Simulation summary

CaLaSi2 (Cmcm)
functional: HISS
density of electronic states g(E) within roughly 0.2 eV on either side of the Fermi level: 0.404 states/eV per atom

In3SbS3 (Cm)
functional: DFT-LDA
cell volume per atom: 28.5 A^3/atom

KZn2BS3Cl2 (R32)
functional: HSE06 hybrid DFT
calculated direct band gap: 4.317 eV

KNa2N9 (C2/m)
functional: r2SCAN meta-GGA
cell volume per atom: 15.9 A^3/atom